Q: What does GGA-PBEsol give for SrPbSn₂O₆ (R3, #146) (+1.6% uniaxial strain along [0001], other dimensions held)?
A: The lowest zone-center optical phonon frequency (negative if imaginary) is 86.69 cm⁻¹, the orientationally averaged electronic relative permittivity ε_r,∞ is 4.742, the directionally averaged long-wavelength refractive index is 2.178 and the birefringence (n_e − n_o) is -0.021.

Q: What does r²SCAN give for BaAu₂In₂ (I4/mmm, #139)?
A: The lowest zone-center optical phonon frequency (negative if imaginary) is 47.94 cm⁻¹.

Q: What does r²SCAN give for NiAg₂ (I4/mmm, #139)?
A: The lowest zone-center optical phonon frequency (negative if imaginary) is 104.6 cm⁻¹.

Task: estimate the r²SCAN result for ScCuS₂ (P3m1, #156).
Answer: lowest zone-center optical phonon frequency (negative if imaginary) 100.3 cm⁻¹